Simulation summary

SiMe3(OMe) adsorbed on bare θ-TaN(0001), ending in Ta, coverage 1.12 per nm², intact
functional: r²SCAN+rVV10
remark: the surface is metastable, as it has a lower form; at best metastable, as a reacted form is lower in r2SCAN+rVV10
net atoms-in-molecules (Bader) charge on the adsorbate: -0.42 e
Δφ upon adsorption: -1.52 eV

reaction HF + SiF$_{3}$(OSiH$_{3}$) → SiF$_{4}$ + SiH$_{3}$(OH) in aqueous solution, 1 M undissociated species in pure water, implicit solvent only
functional: LC-ωPBE-D3(BJ)/SMD//B3LYP-D4
remark: checked against only a few measurements; the continuum hydrates HF too weakly
Gibbs free energy of reaction at 25 °C: -5.9 kJ/mol

AlMe3 adsorbed on bare IrO2(110), coverage 0.83 per nm², intact
functional: vdW-DF2
remark: the same calculation in r2SCAN+rVV10 missed its lab check; the thin slab distorts; counts from the monomer, though the vapour can be largely dimers; at best metastable, as a reacted form is lower in r2SCAN+rVV10
adsorption energy, defined as E(adsorbate/surface) − E(surface) − E(free adsorbate): -1.34 eV

interstitial C at the asymmetric 70° grain boundary (10 -6 -4 1)/(8 -6 -2 -9) in hcp Ru, site ranked 9 of 94 from the most stable by a learned potential, 0.99 solute atoms per nm²
functional: LAK + Landauer transport
remark: the same calculation in r2SCAN missed its lab check on pure metals' clean boundaries
solute-induced increase in specific grain boundary resistance: 0.012 fΩ m²
AR: 0.777 fΩ m²
mean probability of electron backscattering into the (10 -6 -4 1) grain for incidence from that grain: 52.3 %
mean probability of electron backscattering into the (8 -6 -2 -9) grain for incidence from that grain: 58.0 %
conductance per area from the Landauer formula: 0.7090 ×10¹⁵ S/m²

GaN (gallium nitride), $\mathrm{W_{i}}$, net spin moment: 1 μB for charge +5, 0 μB for charge +4
functional: r²SCAN
remark: an unsure charge correction; one charge would lose its carrier to a band; such values missed their lab check
spectral width of the emission at T = 0 K (e⁻ capture, initial q = +5): 0.41 eV

aqueous conversion of [Y(C6H4O2)(H2O)7]⁺ (capped square antiprismatic, singlet, ligand bound by 2 phenolic O) to [Y(C6H4O2)(H2O)6]⁺ (dodecahedral, singlet, ligand bound by 2 phenolic O), balanced by liquid water; ligand, in any protonation state: catecholate
functional: ωB97M-V/SMD//B3LYP-D4 with no outer waters
remark: not checked against measurements
ΔG°(25 °C): -19.9 kJ/mol

(111) SrF$_{2}$ surface, reaction Sr* + 2 F* + C2H6(g) → Sr vacancy + SrF(C2H5)(g) + HF(g) at a top Sr atom (originally bonded to 7 F), 1.29 nm² surface cell
functional: rev-vdW-DF2//r²SCAN+rVV10
remark: r2SCAN+rVV10 missed its lab check on which materials etch
overall reaction energy per removed atom: 9.05 eV

LiTaO$_{3}$ (lithium tantalate) (R3c, rhombohedral), structure type LiNbO$_{3}$, compressive load ∥ [2-1-10], other σ$_{ij}$ = 0
functional: r²SCAN
stored elastic energy at 12% strain in compression: 104.5 meV/atom
stored elastic energy at 14% strain in compression: 139.7 meV/atom
stored elastic energy at 15.4% strain in compression: 166.2 meV/atom
stored elastic energy at 16% strain in compression: 177.5 meV/atom
stored elastic energy at 17% strain in compression: 196.5 meV/atom
stored elastic energy at 18% strain in compression: 214.6 meV/atom